Computed values

Within r²SCAN+rVV10, Pb2(BO3)Br (P321) is found to have a volume per atom of 20.3 Å3/atom.
Within DFT (r2SCAN), LuOs2Si2 (I4/mmm) is found to have a density of 12.47 g/cm^3, an E_hull (compound itself excluded from the hull) of -96 meV/atom and a total DOS at the Fermi energy of 0.55 per eV per atom.
Within r²SCAN+U, GdMnGe2O7 (Cmme, orthorhombic) is found to have a heat of formation of -2.43 eV/atom.
Within DFT (r2SCAN), YTa2Os3 (P4mm, tetragonal) is found to have a density of 16.25 g/cm^3, an E_hull (compound itself excluded from the hull) of 24 meV/atom, an energy of cohesion of 7.75 eV/atom and a total DOS at the Fermi energy of 0.53 per eV per atom.
Y2(OH)2F4·3H2O (C2/m, monoclinic) was studied in r²SCAN+rVV10, where its heat of formation equals -2.28 eV/atom.
P3N3Br10 (Cm, monoclinic) was studied in r²SCAN+D4, where its heat of formation equals -0.28 eV/atom.
wurtzite CuBr was studied in r²SCAN+rVV10, where its bulk modulus B_0 equals 53 GPa. When CuBr (F-43m) is measured, the bulk modulus is 38.7 GPa.
Within DFT (PBE), TaPt2 (I4/mmm, tetragonal) (no spin) is found to have a density of 19.19 g/cm^3, an energy of cohesion of 7.15 eV/atom and a total DOS at the Fermi energy of 0.42 per eV per atom.